Computed values

## IGZO in P2/m, no. 10, Mn atom occupying a Ga lattice site ($\mathrm{Mn_{Ga}}$), Ga and Zn ordered in rows, charge -1, spin 5/2, about Cs symmetry, nucleus: Mn with 5 O at 2.06 to 2.27 Å, part of the defect and with the most spin
HSE06 results
remark: transition-metal guests' couplings missed their lab check; the orbital term is left out, and may be large
principal value of A(⁵⁵Mn) with the smallest absolute value: -147 MHz
⁵⁵Mn principal hyperfine coupling constant of intermediate magnitude: -150 MHz
⁵⁵Mn principal hyperfine coupling constant (largest in magnitude): -150 MHz
core-polarisation part of the ⁵⁵Mn Fermi contact term: -235 MHz